Computed values

We ran DFT-LDA on BeMgSe<sub>2</sub> in P-4m2, No. 115 and found that its cell volume per atom is 20.7 Å3/atom.